First-principles data

[DFT-r2SCAN] an O vacancy holding one H in amorphous In-Ga-Sn oxide (In:Ga:Sn = 4:1:1), charge 0, with H bonded to In at 1.80 Å, In at 2.11 Å, and 2.49 Å from the nearest O (remark: a learned potential made the glass): Bader charge on H = -0.42 e
[DFT-r2SCAN] H_i in low-density a-InGaZnO4 (ρ = 5.24 g/cm³), 0 charge state, H–In bond length 2.29 Å, shortest H···O distance 2.36 Å (remark: a learned potential made the glass): Bader charge on H = -0.04 e
[DFT-r2SCAN] Ni2Si in #62, migration of the H interstitial, highest-energy TS for 3D migration, H coordination: 3 Ni + 1 Si: Bader charge on H = -0.40 e, H Bader volume = 3.1 Å^3
[DFT-r2SCAN] Mo2C in #60, interstitial H atom (H_i), most stable position, H coordination: 6 Mo + 2 C: Bader charge on H = -0.45 e, H Bader volume = 3.8 Å^3
[DFT-r2SCAN] TaB2 in P6/mmm, H trapped at a vacancy of B, H next to 3 Ta and 4 B (remark: the real crystal is probably full of vacancies, unlike this ideal one): Bader charge on H = -0.40 e, H Bader volume = 3.4 Å^3
[DFT-r2SCAN] Al in #225, cleavage fracture along a (111) sheet of H_i defects, 4.84 H atoms/nm² (1 per 3 primitive surface cells), charge-neutral supercell, cleaved between atomic layers 2.30 Å apart, H on the relaxed cleavage surface: Bader charge on H = -0.96 e, minimum H-Al distance = 1.909 Å, H height above the topmost host atom = 0.92 Å
[DFT-r2SCAN] interstitial H in amorphous In-Zn oxide (In:Zn = 1:3), charge 0, with H bonded to Zn at 1.72 Å, Zn at 2.02 Å, Zn at 2.02 Å, and 2.13 Å from the nearest O (remark: a learned potential made the glass): Bader charge on H = -0.19 e
[DFT-r2SCAN] excess hydrogen atom in a-Pd80Si20, one structural model, bottleneck (highest saddle) of the easiest percolating pathway, distances to Pd: 1.74, 1.75, 1.82 Å (remark: a learned potential made the glass): H Bader charge = -0.08 e, approximate partial volume of H = 4.0 Å^3, max. displacement u_max of the host atoms (reached by Pd) = 0.16 Å
[DFT-r2SCAN] O vacancy filled by one H in amorphous In-Ga-Zn oxide, In:Ga:Zn atomic ratio 2:3:1, q = 0, d(H–Ga) = 1.62 Å, d(H–In) = 2.17 Å, d_min(H···O) = 2.66 Å (remark: a learned potential made the glass): Bader charge on H = -0.48 e
[DFT-r2SCAN] AlP in #216, H interstitial at the (111) intrinsic stacking fault, net charge +1 e: hydrogen Bader net charge at the most energetically favourable site within the fault = -0.60 e, d_min(H–X) at the minimum-energy site in the fault, X = any neighbouring atom = 1.426 Å, Bader charge of H far from the fault = -0.63 e, distance between H and its closest neighboring atom, far from the fault = 1.427 Å
[DFT-r2SCAN] an O vacancy holding one H in amorphous Ga-Zn oxide (Ga:Zn = 2:1), charge 0, with H bonded to Ga at 1.63 Å, Ga at 1.84 Å, and 2.65 Å from the nearest O (remark: a learned potential made the glass): Bader charge on H = -0.44 e
[DFT-PBEsol] Co in #194, cleavage fracture along a (0001) sheet of H_i defects, 4.78 H atoms/nm² (1 per 4 primitive surface cells), charge-neutral supercell, cleaved between atomic layers 1.98 Å apart, H on the relaxed cleavage surface: Bader charge on H = -0.28 e, minimum H-Co distance = 1.721 Å, H height above the topmost host atom = 0.96 Å, μ(H) = 0.02 μB
[DFT-r2SCAN] Cu in #225, cleavage fracture along a (111) sheet of H_i defects, hydrogen sheet concentration 36.17/nm², equivalent to 2 in each primitive planar cell, neutral supercell, to be split at an interlayer distance of 2.06 Å, H in the still intact crystal (remark: the guests by themselves already part the crystal): Bader charge on H = -0.26 e, shortest H-Cu interatomic distance, lower of 2 distinct values = 1.687 Å, nearest-neighbor H–Cu distance (larger of 2 distinct values) = 1.688 Å, expansion perpendicular to the sheet = 2.07 Å
[DFT-r2SCAN] Ti2AlC in #194, migration of the H interstitial, at the highest-energy saddle point for 3D diffusion, H coordinated by 1 C: Bader charge on H = -0.25 e, H Bader volume = 2.7 Å^3
[DFT-r2SCAN] ScAl in Pm-3m, interstitial H, most stable site, H next to 2 Al and 4 Sc: Bader charge on H = -1.00 e, H Bader volume = 8.3 Å^3
[DFT-r2SCAN] interstitial H in a non-crystalline In-Ga-Zn mixed oxide (In:Ga:Zn = 2:2:1 by moles of metal), q = 0, d(H–Zn) = 1.66 Å, d(H–Ga) = 1.92 Å, d_min(H···O) = 2.10 Å (remark: a learned potential made the glass): Bader charge on H = -0.22 e
[DFT-r2SCAN] AlN in #186, H_i at the I1 fault lying in the (0001) plane, net charge +1 e: hydrogen Bader net charge at the most energetically favourable site within the fault = 0.39 e, d_min(H–X) at the minimum-energy site in the fault, X = any neighbouring atom = 1.036 Å, Bader charge of H far from the fault = 0.22 e, distance between H and its closest neighboring atom, far from the fault = 1.009 Å
[DFT-r2SCAN] H at an O vacancy site in amorphous Sn Zn oxide with Sn and Zn in the atomic ratio 1:2, 0 charge state, H–Sn bond length 1.71 Å, shortest H···O distance 2.48 Å (remark: a learned potential made the glass): Bader charge on H = -0.32 e
[DFT-r2SCAN] an O vacancy holding one H in amorphous In-Ga-Zn oxide (In:Ga:Zn = 4:1:1), charge 0, with H bonded to In at 1.86 Å, In at 1.90 Å, and 2.35 Å from the nearest O (remark: a learned potential made the glass): Bader charge on H = -0.43 e
[DFT-r2SCAN] Pt in Fm-3m, H migration by the interstitial mechanism, at the highest saddle for diffusion in three dimensions, H next to 6 Pt (remark: run without spin, though r2SCAN would give the crystal moments): Bader charge on H = 0.06 e, H Bader volume = 2.1 Å^3
[DFT-r2SCAN] interstitial H in amorphous In-Ga-Zn oxide (In:Ga:Zn = 2:1:3), charge 0, with H bonded to Zn at 1.83 Å, Zn at 1.88 Å, and 2.20 Å from the nearest O (remark: a learned potential made the glass): Bader charge on H = -0.12 e
[DFT-r2SCAN] ZnSe in #216, H interstitial at the (111) intrinsic stacking fault, net charge +1 e: hydrogen Bader net charge at the most energetically favourable site within the fault = -0.10 e, d_min(H–X) at the minimum-energy site in the fault, X = any neighbouring atom = 1.472 Å, Bader charge of H far from the fault = -0.11 e, distance between H and its closest neighboring atom, far from the fault = 1.473 Å
[DFT-r2SCAN] CuAl2 in #140, bound H–vacancy pair, with the vacancy on the Cu site,, H at a site neighboring 2 Al: Bader charge on H = -0.93 e, H Bader volume = 7.6 Å^3
[DFT-r2SCAN] H at an O vacancy site in amorphous Ga Zn oxide with Ga and Zn in the atomic ratio 1:1, q = 0, d(H–Ga) = 1.63 Å, d(H–Zn) = 1.86 Å, d_min(H···O) = 2.52 Å (remark: a learned potential made the glass): Bader charge on H = -0.45 e
[DFT-r2SCAN] Al2O3 in #167, cleavage fracture along a (01-12) sheet of H_i defects, corundum-type structure, 8.2 H per nm² or 2 per primitive cell of the plane, neutral cell, cut between atomic planes 1.35 Å apart, with O outermost on both sides, with H in the crystal before cleaving: H QTAIM charge (lower of 2 unique values) = -0.05 e, net Bader charge of hydrogen, the higher of its 2 different values = -0.04 e, minimum H-H distance = 0.714 Å, expansion perpendicular to the sheet = 0.13 Å
[DFT-r2SCAN] excess hydrogen atom in a-Ir45Ta55, in one cell, at the highest saddle of the easiest endless path, with nearby atoms Ir 1.68, Ta 1.88, Ta 1.91 Å away (remark: a learned potential made the glass): H Bader charge = -0.47 e, approximate partial volume of H = 4.0 Å^3, max. displacement u_max of the host atoms (reached by Ir) = 0.28 Å
[DFT-r2SCAN] H_i defect in amorphous In-Zn oxide, cation ratio In:Zn = 1:1, q = 0, d(H–Zn) = 1.66 Å, d(H–In) = 2.22 Å, d_min(H···O) = 2.16 Å (remark: a learned potential made the glass): Bader charge on H = -0.21 e
[DFT-r2SCAN] Ge in #227, cleavage fracture along a (111) sheet of H_i defects, H on the relaxed fracture surface, cleaved across a 2.46 Å interplanar gap, 7.16 H atoms/nm² in the plane (1 per primitive planar cell), neutral supercell: Bader charge on H = -0.31 e, minimum H-Ge distance = 1.543 Å, H height above the topmost host atom = 1.54 Å, μ(H) = 0.00 μB
[DFT-r2SCAN] O vacancy filled by one H in amorphous In-Ga-Zn oxide, In:Ga:Zn atomic ratio 1:1:2, H bound to a pair of Zn atoms at distances of 1.64 and 1.84 Å, q = 0, no O closer to H than the one at 2.31 Å (remark: a learned potential made the glass): Bader charge on H = -0.44 e
[DFT-r2SCAN] TiAl in #123, bound H–vacancy pair, with the vacancy on the Ti site,, 3 Ti and 2 Al around the hydrogen atom (remark: run without spin, though r2SCAN would give the crystal moments): Bader charge on H = -0.97 e, H Bader volume = 7.7 Å^3
[DFT-r2SCAN] IrSi in #62, interstitial H atom (H_i), a further low-energy site, H surrounded by 3 Ir and 2 Si, offset 1.75 Å from the closest undisplaced Ir position: Bader charge on H = -0.05 e, H Bader volume = 2.7 Å^3
[DFT-r2SCAN] interstitial H in amorphous Ga-Zn oxide (Ga:Zn = 5:1), charge 0, with H bonded to Zn at 1.93 Å, Ga at 2.16 Å, and 2.29 Å from the nearest O (remark: a learned potential made the glass): Bader charge on H = -0.07 e